Crystal	Symmetry	Case	Theory	Remark	Relative energy taking the P1 atomic ordering with 89% unlike-species pairs as zero [meV/atom]
Te4Se5	P1	ordering with P1 symmetry, 44% of pairs unlike	PBE	doubtful: it includes the strain energy of another functional's geometry	23.07